HSE06 gives ordered Cd0.75Zn0.25Te in Pmm2, No. 25 a calculated density of 5.631 g/cc, a mean nearest-neighbour (NN) spacing of 2.754 Å, an a-axis lattice constant of 4.556 Å, a lattice constant b of 9.134 Å, a c-axis length of 6.470 Å and an average Zn-site bond length (4 nearest neighbors) of 2.688 Å.
r2SCAN predicts that NaHO in Cmc21, No. 36 has a calculated density of 2.240 g/cc, a mean nearest-neighbour (NN) spacing of 1.416 Å, an a-axis lattice constant of 3.437 Å, a lattice constant b of 10.29 Å, a c-axis length of 3.352 Å and an average Na-site bond length (11 nearest neighbors) of 2.556 Å. As measured, NaHO (Cmcm) has a density of 2.03 g/cm³.
r2SCAN gives Sc2NaRbS4 in P-6m2, No. 187 a calculated density of 3.043 g/cc, a mean nearest-neighbour (NN) spacing of 2.726 Å, an a-axis lattice constant of 3.797 Å, a c-axis length of 14.28 Å and an average Na-site bond length (6 nearest neighbors) of 2.905 Å.
r2SCAN predicts that Ga4BP5 in I-4, No. 82 has a calculated density of 4.055 g/cc, a mean nearest-neighbour (NN) spacing of 2.174 Å, an a-axis lattice constant of 8.307 Å, a c-axis length of 5.277 Å and a mean first-shell distance at the P site of 2.174 Å.
r2SCAN gives Nb3TaAs4P4 in P1, No. 1 a calculated density of 7.107 g/cc, a mean nearest-neighbour (NN) spacing of 2.548 Å, an a-axis lattice constant of 4.844 Å, a lattice constant b of 6.689 Å, a c-axis length of 7.043 Å and a mean separation ⟨d⟩ between niobium and its 11 closest neighbors of 2.805 Å.
r2SCAN predicts that Zr2As2O in C2/m, No. 12 has a calculated density of 5.779 g/cc, a mean nearest-neighbour (NN) spacing of 2.318 Å, an a-axis lattice constant of 11.79 Å, a lattice constant b of 5.390 Å, a c-axis length of 7.211 Å and a β (conventional cell) of 119.1 degrees.
r2SCAN gives Ir2CoTa in I-4m2, No. 119 a calculated density of 18.54 g/cc, a mean nearest-neighbour (NN) spacing of 2.688 Å, an a-axis lattice constant of 3.802 Å, a c-axis length of 7.740 Å and an average Co-site bond length (12 nearest neighbors) of 2.704 Å.
HSE06 predicts that K4CsClI4 in Immm, No. 71 has a calculated density of 3.052 g/cc, a mean nearest-neighbour (NN) spacing of 3.504 Å, an a-axis lattice constant of 5.037 Å, a lattice constant b of 7.096 Å, a c-axis length of 25.34 Å and a mean separation ⟨d⟩ between cesium and its 6 closest neighbors of 3.681 Å.
r2SCAN gives NbV2C2 in R-3m a calculated density of 6.533 g/cc, a mean nearest-neighbour (NN) spacing of 2.058 Å, an a-axis lattice constant of 3.022 Å, a c-axis length of 21.10 Å and an average Nb-site bond length (6 nearest neighbors) of 2.234 Å.
r2SCAN predicts that Ga2PtPdCa in I-4m2, No. 119 has a calculated density of 8.587 g/cc, a mean nearest-neighbour (NN) spacing of 2.649 Å, an a-axis lattice constant of 4.192 Å, a c-axis length of 10.59 Å and an average Pt-site bond length (4 nearest neighbors) of 2.504 Å.
HSE06 gives BiYO2Se in Cmcm, No. 63 a calculated density of 7.604 g/cc, a mean nearest-neighbour (NN) spacing of 2.458 Å, an a-axis lattice constant of 5.442 Å, a lattice constant b of 12.07 Å, a c-axis length of 5.435 Å and a mean separation ⟨d⟩ between bismuth and its 4 closest neighbors of 2.266 Å.
r2SCAN predicts that CaOCl in C2/m, No. 12 has a calculated density of 2.493 g/cc, a mean nearest-neighbour (NN) spacing of 2.200 Å, an a-axis lattice constant of 6.560 Å, a lattice constant b of 4.076 Å, a β (conventional cell) of 95.39 degrees and an average Cl-site bond length (10 nearest neighbors) of 3.356 Å.